- Rb2ZnCl4 in I4/mmm: GW (G0W0 from HSE06) computed band gap 6.41 eV
- HAlSe2 in Cm, monoclinic: DSH computed band gap 3.13 eV
- K2GaH5 in P4/mmm, tetragonal, constrained to the K2AlH5 lattice: r2SCAN meta-GGA computed Eg (direct) 1.982 eV
- monoclinic Ga2S3 in Cc: HSE12s computed band gap 3.04 eV; vs measured: band gap = 3.2 eV
- IrRh2 in Immm: r2SCAN meta-GGA intrinsic resistivity at 300 K 6.7 uOhm cm
- Ba2Pt2SnSbGe4 in Amm2, orthorhombic: HSE03+SOC D(E) averaged from about 0.2 eV below to about 0.2 eV above EF 0.301 states/eV per atom
- KSc2NbO6 in C2/m: GGA-PBEsol ΔEf -2.98 eV atom⁻¹
- SrH4O2Br2 in C2/m, monoclinic: MS0 ΔEf -1.49 eV atom⁻¹; vs measured: SrH4O2Br2 (phase not stated): formation enthalpy = -1330 kJ/mol (single crystal)